Computed values

When triclinic SrMgCo(PO4)2 (space group P-1) is calculated with r2SCAN+U, the elastic constant (C11) is 188 GPa, the elastic constant (C12) is 69.8 GPa, the elastic constant (C13) is 60.9 GPa, the elastic constant (C22) is 76.8 GPa, the elastic constant (C23) is 63.2 GPa and the elastic constant (C33) is 154 GPa.
When monoclinic Li3(TeO3)(OH) (space group P21/m) is calculated with r2SCAN+rVV10, the shear modulus is 22.6 GPa, the Young's modulus is 55.8 GPa, the Poisson ratio is 0.24, the density is 3.48 g/cm³, the hydrostatic bulk modulus is 30.3 GPa and the universal anisotropy index is 1.0.